Simulation summary

We ran r²SCAN on GaCo2B [P-6m2] and found that its magnetic moment per atom is 0.00 μB per atom.

When Sn2InAu2Si3 [P3m1] is calculated with r²SCAN, the magnetic moment per atom is 0.00 μB per atom.

When FeSr3SbO7 [I4mm] is calculated with r2SCAN+U, the magnetic moment per atom is 0.00 μB per atom.

We ran r2SCAN+rVV10 on SnNbF6 [I4/m] and found that its magnetic moment per atom is 0.00 μB per atom.

When CrGaFe2O6 [Cm] is calculated with r2SCAN+U, the magnetic moment per atom is 0.00 μB per atom.

We ran r²SCAN on NbAg2SbO6 [R3] and found that its magnetic moment per atom is 0.00 μB per atom.

We ran r2SCAN+U on CaCrO2 [P4/mmm] and found that its magnetic moment per atom is 0.00 μB per atom.

We ran r²SCAN on Hf6Ge [Pbcm] and found that its magnetic moment per atom is 0.00 μB per atom.

When InSbO3 [P41] is calculated with r2SCAN+rVV10, the magnetic moment per atom is 0.00 μB per atom.

When ZnV2Si3 [P1] is calculated with r²SCAN, the magnetic moment per atom is 0.00 μB per atom.

We ran r²SCAN on Mn8Nb3Zr [Cm] and found that its magnetic moment per atom is 0.00 μB per atom.

We ran r²SCAN on GaCuO3 [P21/c] and found that its magnetic moment per atom is 0.00 μB per atom.